When Br2Cl4InLiNa2 (P1) (uniaxially strained by -0.8% along [100]) is calculated with DFT-r2SCAN, the mean atomic volume is 26.5 Å^3/atom. We ran DFT-r2SCAN on CsSe2TeV (P-1) and found that its mean atomic volume is 33.8 Å^3/atom.